Calculated properties

crystal  case  functional  remark  transition level above valence band of 4H-SiC (0/-1) [eV]
C replacing Si near the SiO2/4H-SiC interfaces on both polar faces (model 3)  SiO2/4H-SiC interface #1 (Si-face, (0001)), 5.1 Å on the amorphous SiO2 side, bonded to 4 O  r2SCAN meta-GGA  one site in one model; one charge is only metastable; the same calculation in HSE06 missed its lab check  2.90